Simulation summary

compound  space group  system  functional  remark  result
clean amorphous InGaZnO4  -  Cl atom (bonded to Mo, and to In of the surface) of intact adsorbed MoO2Cl2, coverage = 0.86/nm2  PBEsol ΔSCF on r2SCAN+rVV10 geometries  its lab check passed, but had no case like this; one small patch, and a learned potential made the glass; partly dissociated, with a bond stretched by over 18%; at best metastable, as a reacted form is lower  Cl 2p3/2 BE (vs. E_vac of the adsorbate-free surface, one-point calibration to experiment) 204.78 eV
tetragonal WSi2  I4/mmm, No. 139  -  PBEsol + Boltzmann transport with electron-phonon scattering  the same calculation in r2SCAN missed its lab check  ρ_ph along the a axis at 295 K 12.9 μΩ·cm; ρ_ph along the c axis at 295 K 8.63 μΩ·cm; resistivity due to phonon scattering at T = 295 K (1/σ_avg, with σ averaged over directions) 11.1 μΩ·cm; EMFP at 295 K (ρλ product / phonon-limited resistivity) 41.8 nm
a-HfO2/a-InGa3Zn2O8 stack  -  O atom (bonded to 2 Ga at 1.86 to 1.98 Å and 1 In at 2.22 Å; 2.5 Å from the defect's centre; 2.4 Å into the amorphous InGa3Zn2O8 from the interface) at an O vacancy (charge +2; 2.5 Å into the amorphous InGa3Zn2O8 from the interface) in a stack  HSE06 ΔSCF  atoms' shifts narrowly missed their lab check; one small model of the interface; includes a wider rearrangement of the stack  change in the same atom's O 1s binding energy on introducing the defect 0.59 eV
cubic Si  Fd-3m, No. 227  Te replacing Si at the coherent twin interface with (111) twin plane, charge state 0  r2SCAN (VASP)  not checked against measurements  ΔE_seg (site adjacent to the fault plane, nearest position, negative = segregation favored) 0.008 eV; E_seg at the most stable site near the fault, negative for binding -0.130 eV
the reaction 3 MoCl4(g) + SiCl4(g) + 8 H2(g) → Mo3Si(s) + 16 HCl(g)  -  -  CCSD(T) with measured sublimation enthalpies and rev-vdW-DF2's formation energy of the solid  -  reaction enthalpy at 298 K -0.29 eV
bare Ru(0001) surface  -  reaction ethanedithiol → C2H5S2* + H* (by C-H scission; ethanedithiol = 1,2-ethanedithiol), simulation cell cross-section 1.01 nm²  RPBE//r2SCAN+rVV10  not checked against measurements  reaction energy to the adsorbed products relative to the separated reactants (annealed surface) -1.32 eV
bare, unpassivated (110) RuAl  -  Mo atom (in F5Mo; bonded to 5 F, and to Ru of the surface) of reacted MoF6 (split into F5Mo (on Al and Ru) and F (on Al and Ru)), coverage = 1.00/nm2  r2SCAN on r2SCAN+rVV10 geometries  other products may be lower  ground-state Bader charge of Mo 1.98 e; Mo Bader charge (core-hole state, incl. hole charge) 1.61 e; screening electrons gained by the adsorbate with the core hole (Bader count, which overstates charge transfer) 1.22
baddeleyite-type HfO2  -  H in an interstitial position paired with C replacing O (H_i–C_O), O sublattice position coordinated by 4 Hf atoms, mean separation 2.20 Å, total spin magnetization 1 μB (charge state 0), 0 μB (charge state -1), metastable state of the 0 defect  DD-r2SCAN  one charge is never the lowest (negative U); the host also self-traps holes; such values missed their lab check  FWHM at 0 K of the luminescence from hole capture by a centre of charge -1 0.52 eV
rutile SnO2  P42/mnm  Mo on Sn's site, charge +2, no free-carrier scattering, 1e20 defects/cm³, averaged over directions  r2SCAN + T-matrix and Boltzmann transport  this method missed its lab check on dopants that give free carriers; the defect's scattering is probably a little low; the change in the bonds probably reaches beyond the atoms calculated  lattice contribution to the thermal conductivity at 200 K 49.9 W/m·K; lattice contribution to the thermal conductivity at 400 K 25.8 W/m·K; lattice contribution to the thermal conductivity at 600 K 17.5 W/m·K
a free-standing (100) film of 6 cation layers cut from polar orthorhombic (Pca21) Hf0.5Zr0.5O2  -  polar axis c, Hf and Zr in alternate planes, with 1 × (O added as a peroxide) on each face per 26 Å² cell  r2SCAN+rVV10  not checked against measurements; the k-mesh can miss a band edge  ionization potential (IP) on the positive-polarization side 7.12 eV; IP (P⁻ surface) 7.31 eV; E_vac − E_CBM at the positive polar face 3.13 eV; EA of the negatively polarized surface 3.32 eV; calculated energy band gap (counting any surface states) 3.99 eV
N dopant at the O site of amorphous In-Ga-O with cation ratio In:Ga = 1:2  -  at an O site with original bond lengths of 1.84 and 1.88 Å (Ga–O) and 2.17 Å (In–O), E_F at the CBM, relative to ½N2 and ½O2  DD-PBE0  a learned potential made the glass; not checked against measurements, and a related check on crystals missed; a single hole may be bound too weakly; one site in one model  defect formation energy, q = 0 4.74 eV
orthorhombic NbNiP2  Pnma, No. 62  structure optimized with r2SCAN, axes chosen so that c > a > b  r2SCAN with spin–orbit coupling  -  average carrier speed at the Fermi level 3.91 ×10⁵ m/s
gaseous PH3⁺  -  doublet, cation of: phosphine  ωB97X-D3(BJ)  -  ZPE correction 0.652 eV
CH3NCH adsorbed on Si-terminated CoSi2(111)  -  -  rev-vdW-DF2  -  sum of net atomic Bader charges over the adsorbate -0.64 e; work function shift on adsorption at 1 adsorbate per 1.12 nm² -0.83 eV; highest adsorbate normal-mode frequency (harmonic approximation) 3025 cm^-1
gas-phase dissociative ionization e⁻ + AlMe2(NEtMe) → AlMe(NEtMe)⁺ + CH3 + 2 e⁻  -  -  B2GP-PLYP-D3(BJ)//ωB97X-D3(BJ)  not checked against measurements  0 K thermochemical threshold energy 9.38 eV
gas-phase reaction MoCl5 + SiH3NHSiH3 → Mo(N(SiH3)2)Cl4 + HCl  -  second reactant: a molecular model of an imide bridge; surface modeled: silicon nitride  ωB97M-V//ωB97X-D3(BJ) (ωB97X-V for some structures)  not checked against measurements  enthalpy of activation at 298 K (doublet pathway, from separated reactants) 30.0 kJ/mol
process SnCl(OH)(g) + e⁻ → Sn(OH)(g) + Cl⁺(g) + 2e⁻  -  -  B2GP-PLYP-D3(BJ)//ωB97X-D3(BJ)  not checked against measurements  0 K thermochemical threshold energy 17.02 eV
NH2/NH-terminated β-Si3N4(0001) with 6.0 NH2 nm⁻² and 6.0 NH nm⁻²  -  Cl atom (bonded to Hf) of intact adsorbed HfCl4, coverage = 0.67/nm2  PBEsol ΔSCF on r2SCAN+rVV10 geometries  not checked against measurements  Cl 2p3/2 CLS vs. Hf-bonded Cl in gas-phase HfCl4 -3.18 eV
(Zn, Ti)-codoped w-AlN with Zn on 8.33% and Ti on 8.33% of cation sites  -  0 GPa, Al40Zn4Ti4N48 quasirandom supercell, single configuration, one polar domain  r2SCAN+rVV10  -  clamped-ion piezoelectric coefficient e33 -0.56 C m⁻²; internal-strain term of e33 2.30 C m⁻²; clamped-ion C33 446 GPa
dried amorphous SiO2 substrate with exposed, strained silicon sites and 1.4 × 10¹⁴ free OH groups per cm²  -  surface Si atom (bonded to 3 O, and to O of the adsorbate; 1.5 Å below the adsorbate-free surface's top heavy atom) beside reacted MeSO3H (split into CH3O3S (on Si) and H (on O)), coverage = 0.69/nm2  r2SCAN ΔSCF on r2SCAN+rVV10 geometries  its lab check passed, but had no case like this; one small patch, and a learned potential made the glass; the surface is metastable, as it has a lower form; other products may be lower  Si 2p3/2 BE (vs. E_vac of the adsorbate-free surface, one-point calibration to experiment) 109.36 eV; Si 2p3/2 CLS relative to the substrate component 0.55 eV; initial-state term of ΔE_B(Si 2p3/2) relative to the substrate line 0.53 eV; Si 2p3/2 final-state shift vs. the substrate line 0.02 eV
zinc blende AlN with Ca on 16.7% of the cation sites and V on 8.33% of the cation sites  -  stress-free, one quasi-random Al36Ca8V4N48 cell  DFT-r2SCAN  not checked against measurements; a structure has almost no gap, so the k-mesh may be too coarse  energy above the wurtzite phase 110.2 meV per formula unit
aqueous SiH2(OH)-Ge(GeH3)3 + F⁻ reaction (Si–Ge cleavage, SiGe cluster model)  -  3 extra explicit H2O, [etchant] = 1 M, associative pathway  LC-ωPBE-D3(BJ)/SMD//B3LYP-D4  this method missed its lab check; ωB97M-V's barriers for Ge and SiGe are far above those from measured etch rates  Δ‡G at 25 °C (greatest increase from the reactants or any preceding local minimum) 57.5 kJ/mol; common logarithm of the transition-state theory (TST) rate per bond per second in 1 molar etchant at 25 °C 2.7
surface decomposition of Al(CH3)2BrCl* to Al(CH3)2Cl* + Br* on the Al termination of Al3Ti(110)  -  -  r2SCAN+rVV10//rev-vdW-DF2  this method puts whole depositions too far uphill; an adsorbate has partly split  Δ_rE for separately adsorbed species 0.05 eV
H2S adsorbed on bare tetragonal SrTiO3(001) with SrO termination  -  associative (non-dissociative) adsorption at 0.83 nm⁻²  rev-vdW-DF2//r2SCAN+rVV10  not checked against measurements; the real surface's reconstruction is left out; at best metastable, as a reacted form is lower in r2SCAN+rVV10  E_ad (negative values indicate attraction to the surface) -0.41 eV
B1-structure Al0.67Sc0.33N with O at an anion-site fraction of 6.25% and charge-compensating cation vacancies at a cation-site fraction of 2.08%  -  fully relaxed, single Al31Sc16N45O3 SQS  DFT (LDA)  not checked against measurements  cell parameter a 4.175 angstrom
Sc- and Nb-codoped o-ZrO2 (Pca2₁), Sc at 6.25% and Nb at 6.25% of the cation sublattice  -  zero stress, single Zr28Sc2Nb2O64 SQS cell, homogeneous polarization switching with polar and spacer layers interchanged  DFT-PBEsol  not checked against measurements  end-point energy difference of the switching path (final minus initial) at fixed dopant arrangement 1.3 meV per formula unit; c-axis spontaneous polarization, half the polarization change on switching 54.7 μC cm⁻²
aqueous-phase ligand substitution step [Pt(H2O)4]²⁺ + C3H4N2 ⇄ [Pt(C3H4N2)(H2O)3]²⁺ + H2O  -  ligand, in any protonation state: pyrazole  PBE0-D3(BJ)/SMD//B3LYP-D4 with no outer waters  the same calculation in ωB97M-V/SMD missed its lab check; the method's mean absolute error on like measurements is 8.8 log units  log10 of the stability constant at 25 °C 14.0
thermal ALD of Mo on Mo(110) from Mo(C6H6)(CO)3, then N2O  -  doses: 10 Pa for 2 s then 100 Pa for 10 s, with 5 s purges  a mean-field microkinetic model on rev-vdW-DF2 (worse than guessing on published processes)  this model missed its lab check; the model has no sink for the precursor's carbon, so any that stays limits growth; saturation is unsure, as dense layers rebuild the surface; no growth of Mo, with solid MoO2 favoured; that may be false, as this functional puts deposition too far uphill; the lack of growth may be false, as a ligand can't leave in the model  net Mo atom uptake per ALD cycle at 100 °C 0.00 atoms/nm²; net Mo atom uptake per ALD cycle at 200 °C 0.00 atoms/nm²
pristine Co(0001)  -  C atom (bonded to 3 H and O) of intact adsorbed MeOH, coverage = 1.19/nm2  r2SCAN on r2SCAN+rVV10 geometries  -  ground-state Bader charge of C 0.46 e; C Bader charge (core-hole state, incl. hole charge) -0.65 e; screening electrons gained by the adsorbate with the core hole (Bader count, which overstates charge transfer) 0.40
Rh growth on Rh(111) by thermal ALD with alternating Rh(cod)(acac) and (CH3)2NNH2 exposures  -  doses: 10 Pa for 2 s then 100 Pa for 10 s, with 5 s purges, acac: acetylacetonate, cod: 1,5-cyclooctadiene  a mean-field microkinetic model on r2SCAN+rVV10//rev-vdW-DF2 (worse than guessing on published processes)  this model missed its lab check; the model has no sink for the precursor's carbon, so any that stays limits growth; the slab's lower magnetic state isn't used; no growth of Rh, with solid C favoured; that may be false, as this functional puts deposition too far uphill; not yet steady  net Rh atom uptake per ALD cycle at 100 °C 0.00 atoms/nm²
gas-phase dissociative ionization e⁻ + Et2O → CH3CH2OCH2⁺ + CH3 + 2 e⁻  -  parent molecule: diethyl ether  CCSD(T)//ωB97X-D3(BJ)  -  0 K thermochemical threshold energy 10.43 eV
gas-phase dissociative ionization e⁻ + InMe2Et → InMe2 + C2H5⁺ + 2 e⁻  -  -  CCSD(T)//ωB97X-D3(BJ)  not checked against measurements  0 K thermochemical threshold energy 10.60 eV